First-principles data

Task: estimate the LAK on r²SCAN geometries result for a Zn atom (bonded to 4 O; 3.66 Å from the defect) at an O vacancy (charge 0; the missing O was bonded to 3 In and 1 Zn; nearest metals Zn at 1.6 Å, In at 1.9 Å, In at 2.5 Å, In at 2.9 Å and In at 3.1 Å) in a-In–Ga–Zn–O with cation ratio In:Ga:Zn = 3:1:2 (remark: such values missed their lab check; a learned potential made the glass; it may ionize in a larger cell).
Answer: quadrupole coupling C_Q of ⁶⁷Zn 31.4 MHz

Q: What does r²SCAN+rVV10 give for an isolated slab with 8 metal-atom layers built from bulk ferroelectric Pca21 Hf₀.₅Zr₀.₅O₂ in the (011) orientation (spontaneous polarization along c, Hf/Zr/Hf/Zr plane sequence, top and bottom surfaces each with 3 H₂O added per 37 Å²) (remark: not checked against measurements; sensitive to the arrangement of H; the k-mesh can miss a band edge)?
A: The electron affinity (from the bulk band edge, polarization's positive face) is 0.94 eV and the electron affinity (from the bulk band edge, polarization's negative face) is 3.24 eV.